Calculated properties

DD-RSH-CAM with spin-orbit coupling gives La2Zr2O5S2 (I4/mmm) a calculated E_gap of 3.83 eV.
GGA-PBEsol gives the (010) surface of Ca3LaGe2 (Pmc21) an E_vac − EF of 2.98 eV.
r2SCAN+U predicts that NiSO4 (Cmcm) has a mean free path at which the normalized cumulative κph reaches 0.5 at 300 K in r²SCAN+U BTE calculations of 26.9 nm and a four-phonon contribution to the total scattering rate of heat-carrying phonons at 300 K (BTE, r2SCAN+U) of 7.0 %.
HSE gives NiSeO4 (Cmcm) a calculated smallest valence-to-conduction band separation at the same k-point of 4.77 eV.
r2SCAN with the coupling to phonons gives Sc2BeSi3 (P6/mmm) (spin-orbit: if heavy) a r2SCAN electronic specific heat coefficient γ, including any spin-orbit correction of 3.00 mJ/(mol K²).
B3LYP gives Ti2GeO6 (P-31m) an average volume per atom of 9.9 Å³ per atom.
r2SCAN+rVV10 gives the (100) surface of Y3AuO (Pnma) a γ_surf of 1.41 J/m².
r2SCAN+rVV10 predicts that the (021) surface of Cd2P2O7 (P-1) (remark: perhaps lowered by a distortion) has a γ_surf of 0.72 J/m².
r²SCAN gives VRu4Ga3 (R-3m) (spin-orbit: if heavy) a ρph(300 K) along the most conductive axis of 18.32 μΩ-cm, an electrical resistivity anisotropy ratio (max/min) of 1.56, a r2SCAN Ziman electron-phonon resistivity at 77 K, SOC-corrected where applicable of 2.97 μΩ-cm, a temperature coefficient of the phonon-limited resistivity at 300 K (r2SCAN, with any spin-orbit correction) of 0.366 % per K, an electron transport relaxation time τtr at 300 K (Drude model, r2SCAN, incl. any SOC correction) of 14.0 fs and a bare plasma frequency from the r2SCAN functional, after any correction for spin-orbit effects of 4.10 eV.
r²SCAN predicts that the (112) surface of Cu2MgSnTe4 (I-42m) (remark: may be polar) has a γ_surf of 0.38 J/m².
r²SCAN gives BaMg5Au2 (Immm) a median-to-maximum ratio of the plasma frequencies along the three principal axes of 0.79, a total solar absorptance of a smooth, flat surface of 27 %, a luminous transmittance in daylight (10 nm film) of 33 %, a negative of the ratio of the real to the imaginary part of the permittivity at 633 nm of 1.05, a reflectivity R(λ = 633 nm) of 73 % and a variation of reflectance R with polarisation at 633 nm of 9 points.
r2SCAN+rVV10 gives GaC3NH12 (R3m) a net magnetic moment μ of 0.00 μB per atom.
r2SCAN+U gives FeSb3(PO4)6 (R3) (remark: the magnetic order is undecided) a largest local moment of 4.10 μ_B, a volume magnetization μ0M of 0.13 T and an energy change from FM to the most stable non-FM ordering of 0.0 meV per magnetic atom.
phonons alone in r2SCAN, at 300 K gives BaCu3Ga2 (Cmcm) a conduction-electron mean free path at 300 K calculated with r2SCAN plus any correction for spin-orbit interaction of 4.4 nm and a r2SCAN electron-phonon resistivity at 300 K, SOC-corrected where applicable of 53.95 μΩ-cm.
HSE gives MnGa2Se4 (I-42m) (remark: without scattering by spins) a lattice contribution to the a-axis thermal conductivity at 300 K (HSE06 + BTE) of 10.40 W/m·K, a b-axis lattice thermal conductivity at 300 K (HSE06, phonon BTE) of 10.40 W/m·K, a κL,c (300 K, BTE, HSE06) of 5.91 W/m·K, an average lattice thermal conductivity without isotope scattering at 300 K from the Boltzmann transport equation using HSE06 of 9.10 W/m·K and a κL along the highest-κL direction (BTE, HSE06, 300 K) of 10.40 W/m·K.
r2SCAN+rVV10 gives the (0001) surface of SrIn2As2 (P63/mmc) a γ_surf of 1.00 J/m².
AMSET (on r2SCAN's bands) gives BaGe4O9 (P321) (wavelength: 193, thickness: 2000, diameter: 50, bias: 3, gap: HSE06, bands: semilocal, electron mobility: 66) (remark: with an input set by hand) a hole mobility in the photodiode of 1.0 cm²/(V s).
r²SCAN predicts that the (151) surface of MnNi5 (Cmmm) has a γ_surf of 2.44 J/m².
r²SCAN predicts that Lu2WO6 (P2/c) has a r2SCAN Boltzmann-transport lattice thermal conductivity κl along the best-conducting direction at 300 K of 5.67 W/m·K.
r²SCAN gives MoNi5Cu2 (I4/mmm) an enthalpy of formation of 0.01 eV per atom.
r²SCAN predicts that HfPtAl (P-62m) has a density of 12.75 g/cm3, an E_hull (compound itself excluded from the hull) of 9 meV per atom, an E_coh per atom of 6.32 eV per atom and a DOS at the Fermi level of 0.65 per eV per atom.
r2SCAN+rVV10, from the Fermi surface gives LiPdSn (P4/nmm) a ⟨ωp⟩ of 5.50 eV.
r2SCANh gives TlGaO2 (Ima2) a low-frequency dielectric constant of 21.4.
r²SCAN gives the (101) surface of Ta4NiAl (P4/mcc) (non-spin-polarized) an E_vac − EF of 4.30 eV.